Task: estimate the optB88-vdW//rev-vdW-DF2 result for the reaction Ru(CH2CHCH2)2* → Ru(CH2CHCH2)(CH2CHCH)* + H* on Ru(0001) (remark: this method puts whole depositions too far uphill).
Answer: reaction energy with each species adsorbed separately -0.54 eV

Task: estimate the rev-vdW-DF2 result for the reaction H$_{2}$* + Cl* → HCl* + H* on Mo(110) precovered with 8.9 Cl per nm² (1.12 nm² surface supercell) (remark: not checked against measurements; the layer rearranges into a higher form than its reference, and a lower one may exist).
Answer: reaction energy with each species adsorbed separately 0.29 eV